Calculated properties

| formula | space group | experiment | theory | result |
|---|---|---|---|---|
| TlBa2BiO6 | P2_1/c | - | r2SCAN | magnetization M 0.00 Bohr magnetons per atom |
| pyrite-type iridium dioxide | - | - | r2SCAN | elongation of the equilibrium crystal shape 1; equilibrium morphology flatness 1; Wulff-shape surface energy Σγ_hkl A_hkl/ΣA_hkl 1.92 J/m2; E_f of a 5 nm nanoparticle -0.715 eV per atom; sphericity of the equilibrium crystal shape 0.92 |
| Sc15As8 | P-4m2 | - | r2SCAN | formation energy from the elements -1.15 eV per atom |
| B3 beryllium sulphide | - | density 2.36 g/cm³ (cubic, 298 K), cohesive energy 200 kcal/mol, or 4.34 eV per atom (four-coordinate structure) | r2SCAN+rVV10 | ρ 2.38 g/cm3; E_coh per atom 4.72 eV per atom |
| BaBON | R3c | - | HSE06 | formation energy from the elements -1.96 eV per atom |
| Re5B6 | P6_3/mmc | - | a learned potential, on a structure that the potential relaxed and DFT didn't | MLIP-relaxed volume (no DFT relaxation) 10.05 Å3/atom; E_f (MLIP energy and geometry, not DFT-relaxed) -0.054 eV per atom; ML-potential decomposition energy (negative if stable, structure relaxed by the potential and not by DFT) 288 meV per atom |
| K4Zn2OS3 | Cm | - | r2SCAN | formation energy from the elements -1.30 eV per atom |
| wurtzite indium(III) nitride | P6_3mc | - | the study of doping limits (r2SCAN+rVV10, against HSE06's band edges) | EF − EV at the p-type doping limit 0.03 eV; n-type doping limit below the CBM -2.91 eV |